compound  case  functional  remark  Ge 3d5/2 ionization potential (IP, relative to vacuum, aligned to one experimental line) [eV]  XPS chemical shift of Ge 3d5/2 from the substrate component [eV]
Ge(100)-(2×1), with one OH and one H on each dimer, and every OH on the same side of the row  surface Ge atom (bonded to H and 3 Ge; 1.6 Å below the surface's top heavy atom; one of 4 alike)  PBEsol ΔSCF on r2SCAN+rVV10 geometries  a 3p hole stands in for the 3d one  33.94  0.07